First-principles data

Crystal; Case; Functional; Remark; Trap level Et(+2/+1) above EV of monoclinic HfO2 [eV]
an O vacancy with added 2 H near the interface of monoclinic HfO2(001) on amorphous SiO2; 0.2 Å into the monoclinic HfO2 from interface 1; DFT (r2SCAN); "one site in one model; a metastable level in HSE06; a nearby site is lower; a lower state of another sort isn't counted; includes a wider rearrangement of the stack; the same calculation in HSE06 missed its lab check"; 3.73